Computed values

* rubidium silver copper fluoride (Rb3AgCu2F9) (space group P-3m1): r2SCAN nearest neighbours (Cu–F) 1.95 Å, nearest neighbours (Ag–F) 2.29 Å, nearest neighbours (Rb–F) 2.90 Å
* intermetallic PaRu3 (space group Pm-3m): r2SCAN nearest neighbours (Pa–Ru) 2.84 Å